DFT results

transition-state theory on r2SCAN+rVV10 predicts that the etch step (*Si)3Si(CH3) + HF(g) + HF(g) → (*Si)2SiF(CH3) + *SiH + HF(g) (HF breaking the Si-Si back bond, with a second HF as the proton's relay) on Si(111), with one CH3 on each top Si atom (1.15 nm² cell) (remark: this method missed its lab check on barriers) has a log10 of the rate constant of crossing the barrier in s⁻¹ (from the adsorbed state, 25 °C) of -18.4, a log10 of the rate constant of crossing the barrier in s⁻¹ (from the adsorbed state, 250 °C) of -6.5 and a log10 of the rate constant of crossing the barrier in s⁻¹ (from the adsorbed state, 600 °C) of -0.2.